Simulation summary

With BEEF-vdW, we obtain for Co₅NiS₈ [F-43m, #216] a DOS within ~0.4 eV of EF of 0.693 states/eV per atom.

Calculations on Bi substituting for Te (Bi_Te) in ordered W₀.₅Mo₀.₅Se₁.₅Te₀.₅ [P-3m1, #164] (substitution level 1/8) with r²SCAN+rVV10 (remark: doubtful: the moment doesn't fit the electron count, so bands are partly filled on this k-mesh) yield a M_tot per cell of 0.875 μ_B and a highest spin moment of any atom of 0.100 μ_B.

With DFT (r2SCAN), we obtain for the (100) face of ScRu₄Sn₆ [I-42m, #121] (t_film = 10.2 Å) a WF of 4.27 eV.

Calculations on La₃Pd₃PtGa₄ [Imm2, #44] with DFT (PBEsol) yield a DOS within ~0.4 eV of EF of 0.744 states/eV per atom, a polycrystalline shear modulus in the Voigt-Reuss-Hill approximation of 22.02 GPa, a modulus of elasticity (Hill average) of 61.23 GPa, a max. Γ phonon freq. (computed cell) of 219.9 1/cm, a mixing enthalpy with respect to Immm La₃Pd₄Ga₄ and Immm La₃Pt₄Ga₄ of 7.798 meV atom⁻¹ and an isotropic Poisson ratio (VRH) of 0.390.

With hybrid DFT (HSE06), we obtain for the (100) face of YTaO₄ [Pmn2₁, #31] (t_film = 7.1 Å) an average distance from each atom to its closest neighbor of 1.922 Å, a film thickness t from the outermost nuclear positions of 7.171 Å and a minimum distance between any two atoms of 1.785 Å.

Calculations on the (110) face of Pd₂AgGa [P4/mmm, #123] (t_film = 8.2 Å) with hybrid DFT (HSE06) (remark: doubtful: it includes the strain energy of another functional's geometry) yield a surface energy per unit area of 1.08 J m⁻².

Calculations on Ag substituting for Cu (Ag_Cu) in CuWO₃F₂ [P2₁/m, #11] (substitution level 1/4) with DFT (r2SCAN) (remark: doubtful) yield a substitutional energy of 1.51 eV.

With hybrid DFT (HSE06), we obtain for ordered ZnSn₀.₅Si₀.₅N₂ [Pmn2₁, #31] a calculated largest Eg near the Fermi energy of 2.579 eV and a calculated HOMO-LUMO energy gap ΔEHL of 2.579 eV.